First-principles data

Task: estimate the HSE06 ΔSCF on r²SCAN+rVV10 geometries result for an F atom (in F5Mo; bonded to Mo; F-Mo 1.85 Å) of reacted MoF6 (split into F5Mo (on Hf and O) and F (on Hf)) on fluorinated (001) surface of monoclinic HfO2 with a bridging F coverage of 7.6 nm⁻² (at a coverage of 0.95/nm²) (remark: not checked against measurements; one of several forms of this termination; the surface is metastable, as it has a lower form; other products may be lower; less sure, as electrons probably drifted into a level that the hole pulls down).
Answer: core-level F 1s binding-energy shift (relative to F bonded to Mo in gaseous MoF6) -2.16 eV